[r²SCAN] N2 O1 Si2 (Cmc2_1), sinoite, c < b < a, (001) plane sheared along [110], other stress components allowed to relax: minimum acoustic wave modulus ρv_min² (26.2% shear strain) = 46.6 GPa
[r²SCAN] Al3 Ta1 (I4/mmm), D0₂₂, equal triaxial tensile loading: stiffness of the softest long-wavelength acoustic mode at 12% mean linear strain = 19.7 GPa
[r²SCAN] Ru1 Si1 (Pm-3m), [110] compression with full transverse and shear relaxation (remark: run without spin, though a magnetic state lies lower at the highest stress): effective elastic modulus of the slowest sound wave at a compressive strain of 8% = 80.8 GPa
[r²SCAN] Ir1 Si1 (Pnma), MnP-type cell with c > a > b, [010] shear loading on (101), otherwise stress-free (remark: past the first instability in r2SCAN): minimum acoustic wave modulus ρv_min² (17.5% shear strain) = -3.0 GPa